When a pair made of Te at a substitutional site and S at a substitutional site in silicon (charge 0, atom: Te with 3 Si at 2.57 Å and 1 S at 3.21 Å, part of the defect) is calculated with r2SCAN ΔSCF (remark: such values missed their lab check, which had only other elements; one k-point can split like atoms by about 0.3 eV; less sure, as charge may have moved towards the hole), the Te 3d core-level binding energy shift relative to substitutional Te on the Si site in charge state +2 is -1.67 eV and the final-state contribution to the Te 3d core-level shift relative to Te on the Si site in charge state +2 is -0.03 eV.